Simulation summary

HSE06 on r²SCAN+rVV10 geometries run on Ti-site co-substituted α-PbO₂-type TiO₂ (4 Al + 4 Ta, 8-f.u. cell), most stable of the configurations tested, unstressed (remark: the same calculation in r2SCAN+rVV10 missed its lab check; these methods wrongly put other TiO2 phases below rutile; the α-PbO2-type cell's phonons weren't tested) finished: total-energy difference (this phase minus rutile) = -75.0 meV per formula unit
PBE0-D3(BJ)//ωB97X-D3(BJ) run on gas-phase dissociative ionization e⁻ + GaMe → Ga + CH3⁺ + 2 e⁻ (remark: not checked against measurements) finished: thermodynamic threshold energy at 0 K = 12.60 eV
rev-vdW-DF2 run on the reaction SiBrI* → SiBr* + I* on Si-terminated C49-TiSi2(021) (axes a < c < b) (remark: this method missed its lab check; the saddle has no imaginary mode on a rigid slab) finished: activation energy from the adsorbed reactant = 0.00 eV
LAK on r²SCAN geometries run on 4H-SiC (P63mc) with Al on 2.78% of the Si sites (1.3×10²¹ cm⁻³), periodic array of neutral dopants, site beside 4 C (hexagonal), at the undoped r2SCAN lattice, site symmetry 3m, no spin-orbit coupling (remark: not checked against measurements; another form is close in energy, and other methods may prefer it) finished: number of valence-band holes per acceptor = 1
HSE06 run on Sc₉Ni₅Ge₈ (Immm, no. 71), crystal structure from r²SCAN, cell edges a, b, c in order of increasing length finished: ballistic-limit conductance per cross-sectional area, current crossing the (111) plane = 0.390 ×10¹⁵ S/m²
r²SCAN ΔSCF on r²SCAN+rVV10 geometries run on (101) surface of α-cristobalite SiO₂ with a single-silanol density of 4.9 nm⁻², Hf atom (in C7H13HfN2; bonded to 2 N and 5 C, and to O of the surface) of the adsorbed product of the step O-Hf(C5H5)(NMe2)2* + NH3 → O-Hf(C5H5)(NH2)(NMe2)* + HNMe2 (earlier: HfCp(NMe2)3 binds at O-H and loses NMe2 as HNMe2), coverage 0.61 × 10¹⁴ cm⁻² (remark: its lab check passed, but had no case like this; its calibration, in a metal, may not carry over; the product may have lower forms; less sure for a transition metal in a compound) finished: Hf 4f7/2 core-level binding energy (CLBE, from the surface's pre-adsorption vacuum level, aligned to one measured peak) = 21.72 eV
rev-vdW-DF2 run on pseudomorphic V on Cu(110) (remark: the same calculation in r2SCAN+rVV10 missed its lab check on wetting) finished: per-atom energy of deposited monolayer 1 relative to the unstrained bulk metal (negative if the film wets the substrate) = 1.16 eV, energy per atom to add ML 2, referenced to strain-free bulk metal = -0.08 eV, formation energy of the first monolayer per unit area, from the bulk metal and the bare substrate = 2.01 J/m^2, first-monolayer subsurface energy relative to the surface overlayer, per atom (negative if burial is favoured) = -0.54 eV
r²SCAN+rVV10 run on a single Mo adatom on two layers of pseudomorphic Mo on Ta(110) (remark: the added element's arrangement is assumed) finished: nearest-neighbour distance to Mo at the saddle point for the most facile hop = 2.32 Å, Δz from the clean surface's topmost atom, at the saddle point of the hop with the lowest activation energy = 1.76 Å, Bader charge at the transition state of the lowest-barrier hop = -0.10 e, magnitude of the adatom's Hirshfeld magnetic moment (spin only) at the easiest hop's transition state = 0.00 μB
r²SCAN run on InGaZnO₄ quenched into the amorphous state at 3 K ps⁻¹, 16 O atoms (those within 4 Å of the defect) at an O vacancy holding one H (charge -1; as H on metal; the missing O was bonded to 3 In; nearest metals In at 1.9 Å, In at 1.9 Å, In at 2.0 Å, Zn at 2.9 Å and Ga at 3.5 Å) (remark: not checked against measurements; a learned potential made the glass; metals trap two of the electrons, and in HSE06 such forms are almost never as stable as charge +1; includes a lasting rearrangement of the glass; without the cell's charged background, about 0.2 eV higher per unit of positive charge) finished: mean O 1s binding energy shift in the initial-state approximation, relative to the same atoms without the defect = -0.08 eV
HSE06 run on polar orthorhombic (Pca21) HfO2 with In on 12.5% of the cation sites and Nb on 12.5% of the cation sites, stress-free, one quasi-random Hf24In4Nb4O64 cell, single domain, axis 1 the long one and 3 along the polarization as counted from fluorite (remark: not checked against measurements) finished: elastic constant C11 = 265 GPa, elastic constant C22 = 388 GPa, elastic constant C33 = 382 GPa, elastic constant C23 = 122 GPa, elastic constant C13 = 65 GPa, elastic constant C12 = 102 GPa
LAK ΔSCF on r²SCAN geometries run on TiN(001)/a-HfO₂/TiN(001) MIM structure with 5.2 added oxygen atoms per nm², mean line of the regular Ti atoms inside the electrode in a stack (remark: one small model of the interface; the stack has a lower, rebuilt form) finished: Ti 2p3/2 XPS peak position in binding energy (E_F = 0, calibrated to one measured peak) = 454.93 eV
a collision-limit estimate on ωB97M(2)//PBE0-D3(BJ) run on gas-phase reaction SnCl3(OtBu) → SnCl3 + OtBu (remark: not checked against measurements) finished: log10 of an upper bound on the high-pressure rate constant in s⁻¹ at 200 °C = -16.2, log10 of an upper bound on the high-pressure rate constant in s⁻¹ at 300 °C = -9.9, log10 of an upper bound on the high-pressure rate constant in s⁻¹ at 400 °C = -5.5
RPBE run on single Sb adatom on the Co(0001) surface (remark: not checked against measurements) finished: energy of adsorption from the free atom (negative for stable adsorption) = -3.253 eV
PBEsol on HSE06 geometries run on bixbyite In2O3 (Ia-3), Cr on In's site, charge +1, spin 1, on the In site with 6 O at a mean 2.19 Å, about C2 symmetry, nucleus: In with 6 O at 2.12 to 2.32 Å, 3.37 Å from the atom with the most spin, mean of 2 alike finished: e²Qq/h of ¹¹⁵In = -98.3 MHz, atomic spin population (Voronoi partitioning) = 0.004 electrons
r²SCAN ΔSCF on r²SCAN+rVV10 geometries run on clean CoSi₂(111) with the surface stacking sequence Si/Co/Si, surface Si atom (bonded to 3 Co, and to C of the adsorbate; 0.2 Å above the adsorbate-free surface's top heavy atom) beside intact adsorbed CF, coverage 0.91 × 10¹⁴ cm⁻² (remark: its lab check passed, but had no case like this; at best metastable, as a reacted form is lower; a bond of the surface opens) finished: BE(Si 2p3/2) relative to the Fermi edge with single-line experimental calibration = 99.09 eV, Si 2p3/2 BE shift from the substrate signal = -0.30 eV, initial-state Si 2p3/2 chemical shift referenced to the substrate signal = -0.07 eV, screening component of the substrate-referenced silicon 2p3/2 binding-energy shift = -0.23 eV
RPBE on r²SCAN+rVV10 geometries run on wurtzite ZnO(0001) thin-film capacitor with its top and bottom Rh(111) electrodes shorted together, 8-cation-plane slab, fcc Rh epitaxially strained to the slab, atomically abrupt contacts, no domain walls (remark: the same calculation in r2SCAN+rVV10 missed its lab check; carriers spilled into the film in r2SCAN+rVV10, so barriers and fields reflect a pinned band edge, not the interface; includes any change in the interface's bonding) finished: change in electron barrier height on polarisation reversal (pointing away from the electrode minus towards it) = -0.67 eV
r²SCAN run on amorphous mixed oxide of indium, gallium and zinc in the atomic proportions 1:4:1, O atom (bonded to 2 In and 1 Ga; to 2 In and 2 Ga without the defect; 2.75 Å from the defect) at interstitial H (charge -1; as H on metal; nearest metals Ga at 1.6 Å, Ga at 2.9 Å, Ga at 3.1 Å, In at 3.2 Å and In at 3.2 Å) (remark: such values missed their lab check; a learned potential made the glass; usually not the lowest form at this charge; includes a lasting rearrangement of the glass) finished: ¹⁷O quadrupole coupling C_Q (eQV_zz/h) = 5.81 MHz, asymmetry parameter η of the electric field gradient tensor = 0.13
HSE06 on r²SCAN geometries run on amorphous InZnO_x (In/Zn = 1/3), In atom (bonded to 5 O at 2.03 to 2.24 Å), pristine structure from quench run 3 (remark: such values missed their lab check, which had only other elements; a learned potential made the glass) finished: ¹¹⁵In C_Q = 118 MHz
rev-vdW-DF2//r²SCAN+rVV10 run on SF₆ adsorption on chlorinated monoclinic HfO₂(1̄11) bearing 2.3 μ1-Cl and 6.9 μ2-Cl per nm², molecular adsorption, coverage 0.76 nm⁻² (remark: not checked against measurements) finished: electronic adsorption energy ΔE_ads, exothermic negative = -0.20 eV
r²SCAN with HSE06 band edges run on HfZrO₄ (P1̄, no. 2), lanthanum incorporated on the hafnium sublattice (LaHf), ordered alloy (remark: this method missed its lab check) finished: upper limit of the stable charge-state range = 1 e, lowest thermodynamically stable charge state = -1 e
RPBE on r²SCAN geometries run on additional titanium atom in the amorphous Ru₈₀P₂₀ matrix, relaxed from the largest voids, site-averaged (remark: the same calculation in r2SCAN missed its lab check; a learned potential made the glass; other atoms move most in some hops; single hops understate the barrier to diffusion) finished: energy barrier of the most facile single hop = 1.65 eV
a collision-limit estimate on ωB97M-V//PBE0-D3(BJ) run on gas-phase reaction Zn(NMe2)(OiPr) → Zn(NMe2) + OiPr (remark: not checked against measurements) finished: log10 of an upper bound on the high-pressure rate constant in s⁻¹ at 200 °C = -21.0, log10 of an upper bound on the high-pressure rate constant in s⁻¹ at 300 °C = -13.9, log10 of an upper bound on the high-pressure rate constant in s⁻¹ at 400 °C = -8.9
rev-vdW-DF2 run on CCCHCO(ads) on Ru(101̄1) finished: minimum bond length from adsorbed-species carbon to surface ruthenium = 1.94 Å, minimum bond length from adsorbed-species oxygen to surface ruthenium = 2.08 Å, largest C-C bond length inside the adsorbate = 1.44 Å, C-H bond length of the adsorbed species = 1.10 Å, C-O bond length of the adsorbed species = 1.30 Å
HSE06 on r²SCAN geometries run on amorphous In-Ga-Zn oxide (In:Ga:Zn = 1:3:2), interstitial H (charge 0; as H on metal; nearest metals Zn at 1.9 Å, Zn at 2.5 Å, Ga at 2.5 Å, Zn at 2.7 Å and Ga at 3.0 Å) (remark: not checked against measurements; a learned potential made the glass; the structure isn't a minimum in HSE06; this form is never the stable one in HSE06) finished: rms width of the whole ESR spectrum from In, Ga and H hyperfine coupling = 20.4 mT, square root of the second central moment of the full EPR spectrum due to In, Ga and H hyperfine interactions without the nucleus contributing most = 2.2 mT, normalized participation ratio of the spin density (~170-atom cell) = 0.026